Calculated properties

| compound | symmetry | system | method | distance from the dislocation core center to the most stable site [Å] |
|---|---|---|---|---|
| niobium metal (Nb) | Im-3m | substitutional Si on the Nb site at the 1/2⟨111⟩ edge dislocation, b = 1/2⟨111⟩, ξ ∥ ⟨112⟩, (110) glide plane, defect repeated periodically every 8.0 Å along the line | GGA-PBEsol | 0.8 |
| iridium (Ir) | Fm-3m | silver replacing iridium at the 60-degree (1/2)⟨110⟩ dislocation, b = 1/2⟨110⟩, ξ ∥ ⟨110⟩, (111) glide plane, defect repeated periodically every 8.1 Å along the line | GGA-PBEsol | 3.6 |